Simulation summary

At the r²SCAN with hybrid band edges level, amorphous Y0.9Er0.1O1.5/4H-SiC (remark: a learned potential made the glass; this method failed a lab check: barrier for electrons; 4f levels left out) shows an electron barrier of -0.23 eV.
According to r²SCAN with HSE06 band edges, V3Pd in contact with 3C-SiC(100) (remark: this method failed its lab check) has an electron barrier of 0.21 eV and a hole barrier of 2.02 eV.
According to r²SCAN+rVV10 with HSE06 band edges, cubic TiC(100) deposited on cubic InAs(100) (remark: this method failed a lab check: a barrier's change between two metals on one substrate) has an electron barrier of -0.57 eV and a hole barrier of 0.86 eV.
At the r²SCAN+rVV10 with HSE06 band edges level, hexagonal Ho(10-10) deposited on chalcopyrite CaGeN2(100) (remark: this method failed a lab check: a barrier's change between two metals on one substrate; 4f levels left out) shows an electron barrier of 1.67 eV and a hole barrier of 2.34 eV.
At the r²SCAN+rVV10 with HSE06 band edges level, cubic Nb3Pt(110) deposited on tetragonal CuAlS2(110) (remark: this method failed a lab check: a barrier's change between two metals on one substrate) shows an electron barrier of 1.56 eV and a hole barrier of 1.57 eV.
At the r²SCAN+rVV10 with HSE06 band edges level, I4/mcm Fe2B(001) on P213 RuGe(100) (remark: this method failed a lab check: a barrier's change between two metals on one substrate) shows an electron barrier of 0.30 eV and a hole barrier of 0.25 eV.
According to r²SCAN+rVV10 with HSE06 band edges, hexagonal Hf(10-11) deposited on cubic SrZrO3(110) (remark: this method failed a lab check: a barrier's change between two metals on one substrate) has an electron barrier of 0.26 eV and a hole barrier of 4.59 eV.
At the r²SCAN with HSE06 band edges level, YPt2 on GaN(10-10) (remark: this method failed its lab check) shows an electron barrier of 1.57 eV and a hole barrier of 1.58 eV.
According to r²SCAN with HSE06 band edges, VPd3 on Ge(001) (remark: this method failed its lab check) has an electron barrier of 0.60 eV and a hole barrier of 0.06 eV.
At the r²SCAN with HSE06 band edges level, TaB2 in contact with c-BN(001) (remark: this method failed its lab check) shows an electron barrier of 2.86 eV and a hole barrier of 2.92 eV.
According to r2SCAN, Te in place of N at the interface of Pd(001) on GaN(0001) (1.42×10¹⁴ per cm²) (remark: the cell has a built-in field; an idealized interface; this method failed its lab check on Si and Ge) has an electron barrier of 1.10 eV and a hole barrier of 1.25 eV.
At the r²SCAN with HSE06 band edges level, ZrSi in contact with Si(111), with Pt segregated at the interface (remark: this method failed its lab check) shows an electron barrier of 0.28 eV and a hole barrier of 0.84 eV.